| Compound | System | Functional | Remark | Result |
|---|---|---|---|---|
| the aqueous cleavage of the Si-O bond of SiF3-OPO(OH)2 (a cluster model of phosphosilicate glass) by H3PO4 | 3 further explicit waters, etchant at 1 mol/L, associative path | PBE0-D3(BJ)/SMD//B3LYP-D4 | this method missed its lab check | Gibbs free energy barrier at 25 °C (largest rise from the reactants or any preceding minimum, including off-path minima) 36.0 kJ mol⁻¹; log10 of the reaction rate per bond in 1/s from the Eyring equation at 25 °C with 1 M etchant 6.5 |
| selenium diffusion along the CSL heterointerface of Rh(111) and Al-terminated α-phase Al2O3(0001) | 3:1 lattice match, 30° rotation, strains of -2.2% and -2.2% in Al2O3 | DFT (PBEsol) | the same calculation in r2SCAN missed its lab check; an idealized interface; the cell's two interfaces act on each other across the thin layer | energy change on segregation from the lowest-energy site in bulk Rh (negative if energetically favourable) -0.94 eV |